First-principles data

Q: What does transition-state theory on optB88-vdW//r2SCAN+rVV10 give for the reaction [I]* + Hf(NMe2)4 → NMe2* + [I]Hf(NMe2)3 (Hf(NMe2)4 = tetrakis(dimethylamido)hafnium) at a full inhibitor layer of iodoethane (bound by EtI → C2H5* + I*; 1.7 per nm²), less one molecule per cell, on a-HfO2 (6.7 OH/nm²) (1.19 nm² supercell, gas pressure 10 Pa) (remark: not checked against measurements; from a constrained structure, not a true saddle; one patch of a glass that a learned potential made; the constraint may raise the top; with estimated vibrations)?
A: The log10 of the rate constant from the adsorbed state in s⁻¹ at 250 °C is 0.9.

Q: What does transition-state theory on rev-vdW-DF2//r2SCAN+rVV10 give for the reaction HfCpCl3 → Hf(C5H5)Cl2* + Cl* (HfCpCl3 = trichloro(cyclopentadienyl)hafnium) on amorphous MoO3 with 4.1 OH per nm² (a model of molybdenum's native oxide) (1.46 nm² cell, gas at 10 Pa) (remark: this method missed its lab check on sticking probabilities; from a constrained structure, not a true saddle; one patch of a glass that a learned potential made; with estimated vibrations)?
A: The log10 of the rate constant from the adsorbed state in s⁻¹ at 250 °C is 7.7.

Task: estimate the transition-state theory on rev-vdW-DF2//r2SCAN+rVV10 result for the reaction [C4H10O3P]H* + Ru(EtCp)2 → [C4H10O3P]Ru(EtCp)* + EtCpH (Ru(EtCp)2 = bis(ethylcyclopentadienyl)ruthenium) at a full inhibitor layer of butylphosphonic acid (bound by BuPO3H2 → PC4H10O3* + ½ H2; 5.7 per nm²), less one molecule per cell, on bare Ru(0001) (1.57 nm² cell, gas at 10 Pa) (remark: not checked against measurements; from a constrained structure, not a true saddle; the reference layer relaxed to a lower form; with estimated vibrations).
Answer: log10 of the rate constant from the adsorbed state in s⁻¹ at 250 °C -24.2

Task: estimate the transition-state theory on rev-vdW-DF2//r2SCAN+rVV10 result for the reaction O-[C3H9Si]* + Ru(EtCp)(dmpd) → O-Ru(EtCp)* + [C3H9Si]dmpd (Ru(EtCp)(dmpd) = (2,4-dimethylpentadienyl)(ethylcyclopentadienyl)ruthenium) at a full inhibitor layer of (dimethylamino)trimethylsilane (bound by SiMe3(NMe2) + H* → SiC3H9* + C2H7N; 0.7 per nm²) on methylated a-SiO2 representing SiOCH, with surface densities of 2.8 nm⁻² for Si-CH3 and 1.4 nm⁻² for OH (1.45 nm² supercell, gas pressure 10 Pa) (remark: not checked against measurements; one patch of a glass that a learned potential made; the slab may have a lower form; with estimated vibrations).
Answer: log10 of the rate constant from the adsorbed state in s⁻¹ at 250 °C -17.2

Q: What does transition-state theory on optB88-vdW//r2SCAN+rVV10 give for the reaction Mo(PhEt)2 → Mo(PhEt)* + PhEt* (Mo(PhEt)2 = bis(ethylbenzene)molybdenum) at a full inhibitor layer of pyridine (bound by pyridine → C5H4N* + ½ H2; 4.6 per nm²), less one molecule per cell, on pristine Mo(110) (1.54 nm² supercell, gas pressure 10 Pa) (remark: not checked against measurements; from a constrained structure, not a true saddle; with estimated vibrations)?
A: The log10 of the rate constant from the adsorbed state in s⁻¹ at 250 °C is -37.2.

Q: What does transition-state theory on HSE06-D3(BJ)//r2SCAN+rVV10 give for the reaction PH2(tBu) → PH2* + tBu* (PH2(tBu) = (tert-butyl)phosphine) on clean p(2×2)-reconstructed Si(100) surface with asymmetric dimers (1.18 nm² supercell, gas pressure 10 Pa) (remark: r2SCAN+rVV10 missed its lab check on sticking probabilities; a higher saddle may lie on the way; a lower path may exist; with estimated vibrations)?
A: The log10 of the rate constant from the adsorbed state in s⁻¹ at 250 °C is -3.9.

Task: estimate the transition-state theory on ωB97M-V//r2SCAN+rVV10 result for the reaction O-H* + Ru(tmm)(CO)3 → O-Ru(CO)3(tmm·H)* (Ru(tmm)(CO)3 = tricarbonyl(trimethylenemethane)ruthenium) at a full inhibitor layer of butanethiol (bound by BuSH + OH* → C4H9S* + H2O; 3.0 per nm²) on hydroxylated m-ZrO2(-111), bridging OH coverage 4.5 nm⁻² (1.33 nm² supercell, gas pressure 10 Pa) (remark: not checked against measurements; with estimated vibrations).
Answer: log10 of the rate constant from the adsorbed state in s⁻¹ at 250 °C -0.1

Q: What does transition-state theory on HSE06-D3(BJ)//r2SCAN+rVV10 give for the reaction N-H* + HfCp(NMe2)3 → N-Hf(C5H5)(NMe2)2* + HNMe2 (HfCp(NMe2)3 = (cyclopentadienyl)tris(dimethylamido)hafnium) at a full inhibitor layer of butylamine (bound by BuNH2 → C4H11N*; 1.7 per nm²), less one molecule per cell, on amorphous Si3N4 surface with 4.3 NH2 nm⁻² and 4.3 NH nm⁻² (1.16 nm² supercell, gas pressure 10 Pa) (remark: not checked against measurements; its edge-sharing tetrahedra may be unusually reactive; one patch of a glass that a learned potential made; the slab has a lower form; with estimated vibrations)?
A: The log10 of the rate constant from the adsorbed state in s⁻¹ at 250 °C is 1.6.

Task: estimate the transition-state theory on optB88-vdW//r2SCAN+rVV10 result for the reaction Hf(NMe2)4 → Hf(NMe2)3* + NMe2* (Hf(NMe2)4 = tetrakis(dimethylamido)hafnium) at a full inhibitor layer of butylphosphonic acid (bound by BuPO3H2 → PC4H10O3* + ½ H2; 5.4 per nm²), less one molecule per cell, on pristine W(110) (1.48 nm² supercell, gas pressure 10 Pa) (remark: not checked against measurements; from a constrained structure, not a true saddle; the inhibitors move aside, over an unknown barrier; the reference layer relaxed to a lower form; with estimated vibrations).
Answer: log10 of the rate constant from the adsorbed state in s⁻¹ at 250 °C -75.3

Task: estimate the transition-state theory on optB88-vdW//r2SCAN+rVV10 result for the reaction O-H* + MoO2Br2 → O-MoOBr2(OH)* on amorphous WO3 surface bearing 4.1 OH groups per square nanometer, a model of the native oxide on W metal (1.46 nm² supercell, gas pressure 10 Pa) (remark: r2SCAN+rVV10 missed its lab check on sticking probabilities; a lower path may exist; one patch of a glass that a learned potential made; with estimated vibrations).
Answer: log10 of the rate constant from the adsorbed state in s⁻¹ at 250 °C 7.0

Task: estimate the transition-state theory on rev-vdW-DF2//r2SCAN+rVV10 result for the reaction O-H* + Ru(EtCp)2 → O-Ru(EtCp)* + EtCpH (Ru(EtCp)2 = bis(ethylcyclopentadienyl)ruthenium) at a full inhibitor layer of butanethiol (bound by BuSH + OH* → C4H9S* + H2O; 5.2 per nm²) on a-InGaZnO4 (6.9 OH/nm²) (1.16 nm² supercell, gas pressure 10 Pa) (remark: not checked against measurements; from a constrained structure, not a true saddle; one patch of a glass that a learned potential made; the slab has a lower form; with estimated vibrations).
Answer: log10 of the rate constant from the adsorbed state in s⁻¹ at 250 °C -44.1

Q: What does transition-state theory on HSE06-D3(BJ)//r2SCAN+rVV10 give for the reaction Ru(tmm)(CO)3 → Ru(tmm)(CO)2* + CO (Ru(tmm)(CO)3 = tricarbonyl(trimethylenemethane)ruthenium) at a full inhibitor layer of butylphosphonic acid (bound by BuPO3H2 + OH* → PC4H10O3* + H2O; 5.4 per nm²) on a-Al2O3 (7.2 OH/nm²) (1.11 nm² supercell, gas pressure 10 Pa) (remark: not checked against measurements; a structure isn't fully relaxed; a surface atom is drawn up, over an unknown barrier; from a constrained structure, not a true saddle; one patch of a glass that a learned potential made; the reference layer relaxed to a lower form; the slab has a lower form; with estimated vibrations)?
A: The log10 of the rate constant from the adsorbed state in s⁻¹ at 250 °C is -139.2.

Task: estimate the transition-state theory on optB88-vdW//r2SCAN+rVV10 result for the reaction SiMe3(NHSiMe3) → hmds* + H* (by N-H scission; SiMe3(NHSiMe3) = hexamethyldisilazane) on pristine Cu(111) (0.88 nm² supercell, gas pressure 10 Pa) (remark: r2SCAN+rVV10 missed its lab check on sticking probabilities; crowded by its periodic images; with estimated vibrations).
Answer: log10 of the rate constant from the adsorbed state in s⁻¹ at 250 °C -5.8

Q: What does transition-state theory on optB88-vdW//r2SCAN+rVV10 give for the reaction O-[C5H13O2Si]* + MoCl5 → O-MoCl4* + [C5H13O2Si]Cl at a full inhibitor layer of trimethoxy(propyl)silane (bound by Si(nPr)(OMe)3 + H* → SiC5H13O2* + CH4O; 1.8 per nm²) on TiN(111) + 1 ML O (next-layer N sites) + 1/3 ML H (on O) (1.62 nm² supercell, gas pressure 10 Pa) (remark: not checked against measurements; each molecule is taken to wait as the bound ion; the adsorbed precursor is ionized, so this holds only at about one per cell; with estimated vibrations)?
A: The log10 of the rate constant from the adsorbed state in s⁻¹ at 400 °C is -3.4.

Task: estimate the transition-state theory on rev-vdW-DF2//r2SCAN+rVV10 result for the reaction SiMe3(NMe2) → SiMe3* + NMe2* (SiMe3(NMe2) = (dimethylamino)trimethylsilane) on amorphous TiO2 with 4.1 OH per nm² (1.46 nm² cell, gas at 10 Pa) (remark: this method missed its lab check on sticking probabilities; one patch of a glass that a learned potential made; with estimated vibrations).
Answer: log10 of the rate constant from the adsorbed state in s⁻¹ at 250 °C 3.7

Task: estimate the transition-state theory on optB88-vdW//r2SCAN+rVV10 result for the reaction [C5H7O2]* + Ru(EtCp)2 → EtCp* + [C5H7O2]Ru(EtCp)* (Ru(EtCp)2 = bis(ethylcyclopentadienyl)ruthenium) at a full inhibitor layer of acetylacetone (enol) (bound by Hacac + OH* → C5H7O2* + H2O; 3.1 per nm²), less one molecule per cell, on amorphous Ta2O5 with 4.7 OH per nm² (1.27 nm² cell, gas at 10 Pa) (remark: not checked against measurements; a lower path may exist; from a constrained structure, not a true saddle; one patch of a glass that a learned potential made; the constraint may raise the top; the slab has a lower form; with estimated vibrations).
Answer: log10 of the rate constant from the adsorbed state in s⁻¹ at 250 °C -29.1